Simulation summary

Q: What does transition-state theory on HSE06-D3(BJ)//r2SCAN+rVV10 give for MoO2Cl2 adsorbed on a full inhibitor layer of (3-aminopropyl)triethoxysilane (bound by APTES + H* → SiC7H18NO2* + C2H6O; 1.4 per nm²), less one molecule per cell, on non-crystalline SiO2 with 4.1 surface OH groups per square nanometer (at a gas pressure of 10 Pa, in a 1.45 nm² simulation cell) (remark: not checked against measurements; one patch of a glass that a learned potential made; the slab has a lower form; with estimated vibrations)?
A: The base-10 logarithm of the equilibrium fractional coverage of the intact adsorbate at 400 °C, without reactions is -5.0.

Task: estimate the transition-state theory on ωB97M-V//r2SCAN+rVV10 result for H2 adsorbed on a full inhibitor layer of acetylacetone (enol) (bound by Hacac + NH2* → C5H7O2* + NH3; 3.4 per nm²) on amorphous Si3N4 with 4.3 NH2 and 4.3 NH per nm² (1.16 nm² cell, gas at 10 Pa) (remark: r2SCAN+rVV10 missed its lab check on layers' densities and losses; one patch of a glass that a learned potential made; the slab has a lower form).
Answer: base-10 logarithm of the equilibrium fractional coverage of the intact adsorbate at 250 °C, without reactions -7.6

Q: What does transition-state theory on rev-vdW-DF2//r2SCAN+rVV10 give for butyl(dimethylamino)dimethylsilane adsorbed on non-crystalline HfO2 with 6.7 surface OH groups per square nanometer (at a gas pressure of 10 Pa, in a 1.19 nm² simulation cell) (remark: not checked against measurements; crowded by its periodic images; one patch of a glass that a learned potential made)?
A: The base-10 logarithm of the equilibrium fractional coverage of the intact adsorbate at 250 °C, without reactions is -6.8.

Q: What does transition-state theory on r2SCAN+rVV10 give for (cyclopentadienyl)tris(dimethylamido)zirconium adsorbed on a full inhibitor layer of aniline (bound by aniline → C6H6N* + ½ H2; 2.0 per nm²), less one molecule per cell, on bare W(110) (1.48 nm² cell, gas at 10 Pa) (remark: not checked against measurements; with estimated vibrations)?
A: The base-10 logarithm of the equilibrium fractional coverage of the intact adsorbate at 250 °C, without reactions is -3.2.

Task: estimate the transition-state theory on r2SCAN+rVV10 result for MoOCl4 adsorbed on a full inhibitor layer of (dimethylamino)trimethylsilane (bound by SiMe3(NMe2) → SiC5H14N* + ½ H2; 2.0 per nm²) on clean (110) facet of Mo (at a gas pressure of 10 Pa, in a 1.54 nm² simulation cell) (remark: not checked against measurements; the inhibitors move aside, over an unknown barrier; with estimated vibrations).
Answer: base-10 logarithm of the equilibrium fractional coverage of the intact adsorbate at 400 °C, without reactions 0.0

Task: estimate the transition-state theory on r2SCAN+rVV10 result for (cyclopentadienyl)tris(dimethylamido)hafnium adsorbed on a full inhibitor layer of isopropanol (bound by iPrOH → C3H7O* + ½ H2; 3.8 per nm²) on bare Ru(0001) (1.57 nm² cell, gas at 10 Pa) (remark: not checked against measurements; with estimated vibrations).
Answer: base-10 logarithm of the equilibrium fractional coverage of the intact adsorbate at 250 °C, without reactions -9.7

Task: estimate the transition-state theory on r2SCAN+rVV10 result for iodoethane adsorbed on non-crystalline Al2O3 with 7.2 surface OH groups per square nanometer (at a gas pressure of 10 Pa, in a 1.11 nm² simulation cell) (remark: not checked against measurements; one patch of a glass that a learned potential made; the slab has a lower form).
Answer: base-10 logarithm of the equilibrium fractional coverage of the intact adsorbate at 250 °C, without reactions -6.9